{"compound": "Pd2Pt3Zn", "space_group": "Fddd, orthorhombic", "method": "r2SCAN meta-GGA", "main component Vzz of the EFG tensor at Pd [×10²¹ V/m²]": -1.23, "Pd quadrupolar asymmetry parameter ηQ": 0.45, "unsigned quadrupole coupling constant (QCC) of Pd [MHz]": 19.6, "highest NQR transition frequency for Pd [MHz]": 5.67, "main component Vzz of the EFG tensor at Zn [×10²¹ V/m²]": 0.96, "Zn quadrupolar asymmetry parameter ηQ": 0.38}